According to HSE06 hybrid DFT, the N(O)-Zn(Al) associate in α-Al2O3 (charge +1, spin 1/2, about C1 symmetry, nucleus: Al with 5 O at 1.85 to 1.96 Å and 1 N at 1.94 Å, 1.94 Å from the atom with the most spin) (remark: this charge is never the stable one; the isotropic part lacks core polarization) has an a_iso(²⁷Al) of -15.6 MHz and an axial part b of the aluminum-27 hyperfine interaction (A∥ = A_iso + 2b) of 1.96 MHz.
According to PBEsol on HSE06 geometries, the Hf(Al)-Hf(Al) associate in wurtzite AlN (charge +1, spin 1/2, about Cs symmetry, nucleus: Al with 4 N at 1.87 to 1.91 Å, 3.08 Å from the atom with the most spin) (remark: the isotropic part lacks core polarization) has an a_iso(²⁷Al) of 2.08 MHz and an axial part b of the aluminum-27 hyperfine interaction (A∥ = A_iso + 2b) of 3.99 MHz.